symmetrical [1̄11] tilt boundary on the (972) plane (Σ = 67) in f.c.c. aluminum / DFT (PBEsol) (remark: the same calculation in r2SCAN missed its lab check) / specific grain boundary energy 0.526 J/m²
asymmetrical tilt grain boundary Σ3 (445̄)/(2̄2̄7), rotation axis [11̄0], in fcc Cu / DFT (r2SCAN) (remark: this method missed its lab check) / interfacial energy of the grain boundary 0.683 J/m² / area-normalized excess volume 0.22 Å
Σ9 (114)[11̄0] STGB in fcc Rh / DFT (PBEsol) (remark: the same calculation in r2SCAN missed its lab check) / specific grain boundary energy 1.342 J/m²
the Σ33 (554)[1-10] symmetric tilt grain boundary in bcc Mo / DFT (PBEsol) (remark: the same calculation in r2SCAN missed its lab check) / specific grain boundary energy 2.076 J/m²